Crystal & System & Method & Remark & Result \\
\hline
single Ca atom on freestanding 1H-WS$_2$ monolayer with one S vacancy in the top S layer & adsorbed from above & r²SCAN+rVV10 & this method missed its lab check & Δz from the sheet mid-plane (positive upward) 2.54 angstrom \\
one Sb atom on suspended single-layer 1H-WSe$_2$ with one O substituting for Se on the upper side & saddle-point geometry for through-sheet diffusion & r²SCAN+rVV10 & - & Δz from the sheet mid-plane (positive upward) -1.33 angstrom; Q$_B$(Sb) 0.44 e; Sb magnetic moment (Hirshfeld) 0.25 μB; total magnetization 1 μB; minimum Sb–Se distance 2.49 angstrom; minimum Sb–W distance 2.62 angstrom \\
single Ca atom on freestanding 1H-TaS$_2$ monolayer with one S vacancy in the top S layer & as adsorbed, bottom-side approach & rev-vdW-DF2 & the same calculation in r2SCAN+rVV10 missed its lab check & Δz from the sheet mid-plane (positive upward) -3.00 angstrom \\
Ta single atom on free-standing 1L h-BN with a 5-7-7-5 Stone-Wales defect & adsorbed from above & r²SCAN+rVV10 & this method missed its lab check; the atom heals the defect & Δz from the sheet mid-plane (positive upward) 1.75 angstrom \\
one Pt atom on free-standing monolayer InSe with one Se vacancy in the upper face & where it lands from below & r²SCAN+rVV10 & this method missed its lab check & Δz from the sheet mid-plane (positive upward) -2.62 angstrom \\
single Ag atom on a free-standing 1H-MoS$_2$ sheet one layer thick, with one S vacancy on its upper face, stretched 4% biaxially & as adsorbed, bottom-side approach & r²SCAN+rVV10 & this method missed its lab check & Δz from the sheet mid-plane (positive upward) -3.14 angstrom \\
InSe monolayer, free-standing, with one top-side Se point vacancy and one Au atom & as adsorbed, bottom-side approach & r²SCAN+rVV10 & this method missed its lab check & Δz from the sheet mid-plane (positive upward) -4.32 angstrom \\
single Ru atom on freestanding 1H-NbS$_2$ monolayer with one S vacancy in the top S layer & at the minimum-energy position & rev-vdW-DF2 & - & Δz from the sheet mid-plane (positive upward) 1.02 angstrom; Q$_B$(Ru) -0.10 e; Ru magnetic moment (Hirshfeld) 0.00 μB; total magnetization 0 μB; minimum Ru–S distance 2.35 angstrom; minimum Ru–Nb distance 2.50 angstrom \\
one Zn atom on free-standing monolayer 1T-PtSe2 with one Se vacancy in the upper face & where it lands from above & r²SCAN+rVV10 & this method missed its lab check & Δz from the sheet mid-plane (positive upward) 1.13 angstrom \\
one Cr atom on free-standing monolayer 1H-WS2 with a vacancy of one W and three of its S neighbours (cut from the upper face) & at the transition state for passing through & r²SCAN+rVV10 & - & Δz from the sheet mid-plane (positive upward) -0.18 angstrom; Q$_B$(Cr) 0.96 e; Cr magnetic moment (Hirshfeld) 2.86 μB; total magnetization 2 μB; minimum Cr–S distance 2.26 angstrom; minimum Cr–W distance 2.91 angstrom \\
single Mg atom on freestanding 1H-MoSe$_2$ monolayer with one Se vacancy in the top Se layer & adsorbed from above & r²SCAN+rVV10 & this method missed its lab check & Δz from the sheet mid-plane (positive upward) 2.03 angstrom \\
one Mg atom on free-standing monolayer 1T-PtSe2 with one Se vacancy in the upper face & at the transition state for passing through & r²SCAN+rVV10 & - & Δz from the sheet mid-plane (positive upward) -0.58 angstrom; Q$_B$(Mg) 1.62 e; Mg magnetic moment (Hirshfeld) 0.00 μB; total magnetization 0 μB; minimum Mg–Pt distance 2.47 angstrom; minimum Mg–Se distance 2.52 angstrom \\
one lithium atom on free-standing monolayer 1H-MoS$_2$ with a vacancy of one molybdenum and three of its sulfur neighbours (cut from the upper face) & as adsorbed, bottom-side approach & r²SCAN+rVV10 & this method missed its lab check & Δz from the sheet mid-plane (positive upward) -2.22 angstrom \\
one Fe atom on a substrate-free 1T-TiS$_2$ single layer with an isolated S vacancy in the upper atomic plane of S & saddle-point geometry for through-sheet diffusion & r²SCAN+rVV10 & - & Δz from the sheet mid-plane (positive upward) -0.64 angstrom; Q$_B$(Fe) 0.69 e; Fe magnetic moment (Hirshfeld) 2.86 μB; total magnetization 0 μB; minimum Fe–S distance 2.14 angstrom; minimum Fe–Ti distance 2.54 angstrom \\
GaS monolayer, free-standing, with one top-side S point vacancy and one Ta atom & saddle-point geometry for through-sheet diffusion & r²SCAN+rVV10 & the top is a crossing of two electronic states & Δz from the sheet mid-plane (positive upward) -3.93 angstrom; Q$_B$(Ta) 0.93 e; Ta magnetic moment (Hirshfeld) 2.86 μB; total magnetization 3 μB; minimum Ta–S distance 2.49 angstrom; minimum Ta–Ga distance 2.79 angstrom \\
one Cu atom on a substrate-free 1T-TiS$_2$ single layer with an isolated S vacancy in the upper atomic plane of S & as adsorbed, bottom-side approach & r²SCAN+rVV10 & this method missed its lab check & Δz from the sheet mid-plane (positive upward) -1.68 angstrom \\
one Ne atom on free-standing monolayer h-BN with a ten-atom hole (two fused rings) whose 8 rim atoms each carry one H & the relaxed defect's two sides differ, and one is called the upper, in its physisorption well on the upper side & r²SCAN+rVV10 & - & height above the sheet's mid-plane 1.61 Å; distance to the defect center projected onto the sheet plane 0.49 angstrom; Bader effective charge of Ne -0.01 e; smallest separation between the guest neon and any hydrogen atom of the host sheet 2.65 angstrom; smallest separation between the guest neon and any nitrogen atom of the host sheet 3.29 angstrom; maximum displacement of the membrane atoms 0.22 angstrom \\
one Ne atom on free-standing monolayer 1H-MoS2 with O in place of one S of the upper face & TS geometry for crossing the membrane & r²SCAN+rVV10 & bonds of the sheet break open; new bonds form within the sheet & height above the sheet's mid-plane -1.13 Å; distance to the defect center projected onto the sheet plane 1.35 angstrom; Bader effective charge of Ne -0.07 e; smallest separation between the guest neon and any molybdenum atom of the host sheet 2.32 angstrom; aperture expansion (mean in-plane nearest-neighbor displacement away from the guest) 1.44 angstrom; maximum displacement of the membrane atoms 1.44 angstrom \\
one Au atom on free-standing monolayer 1H-WS2 with O in place of one S of the upper face & where it lands from below & r²SCAN+rVV10 & this method missed its lab check & Δz from the sheet mid-plane (positive upward) -3.86 angstrom \\
GaS monolayer, free-standing, with one top-side S point vacancy and one Cu atom & adsorbed from above & r²SCAN+rVV10 & this method missed its lab check & Δz from the sheet mid-plane (positive upward) 2.33 angstrom \\
one Pd atom on substrate-free monolayer 1H-WSe$_2$ with one vacant W site & saddle-point geometry for through-sheet diffusion & r²SCAN+rVV10 & - & Δz from the sheet mid-plane (positive upward) 0.00 angstrom; Q$_B$(Pd) 0.15 e; Pd magnetic moment (Hirshfeld) 0.00 μB; total magnetization 0 μB; minimum Pd–Se distance 2.44 angstrom; minimum Pd–W distance 2.86 angstrom \\
one K atom on free-standing monolayer 1H-WS2 with one S vacancy in the upper face & at the transition state for passing through & r²SCAN+rVV10 & - & Δz from the sheet mid-plane (positive upward) -0.78 angstrom; Q$_B$(K) 0.61 e; K magnetic moment (Hirshfeld) 0.04 μB; total magnetization 1 μB; minimum K–W distance 2.45 angstrom; minimum K–S distance 2.50 angstrom \\
one aluminum atom on free-standing monolayer 1H-WSe$_2$ with a vacancy of one tungsten and three of its selenium neighbours (cut from the upper face) & adsorbed from above & r²SCAN+rVV10 & this method missed its lab check & Δz from the sheet mid-plane (positive upward) 2.46 angstrom \\
GaSe monolayer, free-standing, with one top-side Se point vacancy and one Rh atom & as adsorbed, bottom-side approach & r²SCAN+rVV10 & this method missed its lab check & Δz from the sheet mid-plane (positive upward) -2.99 angstrom \\